Computed values

* LiBi in P4/mmm, no. 123: PET-OMAD-S (machine-learned potential) volume 23.1 Å³/atom
* PtSn$_{4}$ in Ccce, no. 68, (001) surface plane, 9.8 Å thick film: PET-OMAD-S (machine-learned potential) surface energy 0.77 J/m2
* Ga$_{3}$PAs$_{2}$ in I$\bar{4}$m2, no. 119, (100) surface plane, 7.9 Å thick film: MACE-MPA-0 (machine-learned potential) surface energy 0.59 J/m2
* ZrTi$_{2}$SnS$_{8}$ in P2, no. 3, free-standing 2D crystal, 2 monolayers: LDA (remark: doubtful: the cells may differ in a second way, such as a distortion that only some of them made, so their differences needn't come from the stated change) electron affinity 6.18 eV
* NiAs-type CrSb in P63/mmc, (10-10) surface, 3.4 Å film: PBEsol net magnetic moment 1.53 μB/atom
* ordered W$_{0.5}$Mo$_{0.5}$S$_{0.25}$Se$_{1.75}$ in P3m1, no. 156, bismuth at the tungsten position (site 2 of 2), 1 out of 6: TPSS (remark: doubtful: it includes the strain energy of another functional's geometry) substitution energy 4.61 eV
* B-type scandia, (100) surface plane, 10.8 Å thick film: PBEsol electron affinity 2.47 eV
* HfGeO$_{4}$ (hafnium germanate) in Pmn2$_{1}$, no. 31, tantalum at the hafnium position, 1 out of 4: PBEsol (remark: doubtful) substitution energy 2.26 eV
* InAl$_{2}$N$_{3}$ in Cmc2$_{1}$, no. 36, mercury at the indium position, 1 out of 6: PBE net spin moment of the cell 0.999 μB, largest spin moment on one atom 0.289 μB
* Y$_{2}$CoAgSb$_{2}$ in R3m, no. 160: MACE-MPA-0 (machine-learned potential) formation energy -0.62 eV/atom
* GeC$_{5}$ in P3m1, no. 156, (11$\bar{2}$0) surface plane, 8.3 Å thick film: HSE03 electron affinity 4.17 eV
* LaSb$_{2}$ (lanthanum diantimonide) in Cmce, no. 64, (110) surface plane, 4.4 Å thick film: WC calculated band gap 0.00 eV; vs experimental value: bulk LaSb2 (Cmce): band gap = 0 eV (a metal, no gap)